Q: What does rev-vdW-DF2 give for the reaction CH* → C* + H* on Co/Si-terminated CoSi(100) precovered with 15.4 Si per nm² (1.17 nm² cell) (remark: this method missed its lab check on clean surfaces' barriers; the surface itself rearranges; the layer rearranges into a higher form than its reference, and a lower one may exist)?
A: The reverse activation energy relative to the separately adsorbed products is 1.46 eV.

Task: estimate the optB88-vdW//rev-vdW-DF2 result for H abstraction, Mo((CH3)3CN)2(N(CH3)2)2(ads) → Mo((CH3)3CN)2(CH3NCH2)(N(CH3)2)(ads) + H(ads), on Mo(110) with 14.3 Si atoms/nm² preadsorbed (1.75 nm² cell) (remark: the same calculation in rev-vdW-DF2 missed its lab check on clean surfaces' barriers; the surface itself rearranges; an adsorbed state may be short-lived).
Answer: reverse activation energy relative to the separately adsorbed products 2.20 eV

Q: What does optB88-vdW//rev-vdW-DF2 give for the reaction HCO* → CH* + O* on Si-terminated Mo3Si(110) precovered with 17.7 Si per nm² (1.35 nm² cell) (remark: the same calculation in rev-vdW-DF2 missed its lab check on clean surfaces' barriers; the surface itself rearranges; an adsorbed state may be short-lived; the search may have missed a lower arrangement of the layer)?
A: The reverse activation energy relative to the separately adsorbed products is 2.24 eV.

Q: What does RPBE//rev-vdW-DF2 give for the reaction Si3H8* → SiH3SiHSiH3* + H* on Si-terminated NbSi2(10-12) precovered with 9.1 Cl per nm² (1.53 nm² cell) (remark: the surface itself rearranges; the layer rearranges into a lower form than its reference; the layer rearranges into a higher form than its reference, and a lower one may exist; the layer has a lower arrangement that the search missed; the barrier may be too high, as the path starts above the reactants' lowest state; the search may have missed a lower arrangement of the layer; may include a further rebuilding of the surface)?
A: The reverse activation energy relative to the separately adsorbed products is 1.98 eV.

Task: estimate the RPBE//rev-vdW-DF2 result for the reaction SiCl* → Cl* + Si* on Ru/Si-terminated CsCl-type RuSi(110) precovered with 6.2 P per nm² (0.97 nm² cell) (remark: the surface itself rearranges; the barrier may be too high, as the path starts above the reactants' lowest state).
Answer: reverse activation energy relative to the separately adsorbed products 0.00 eV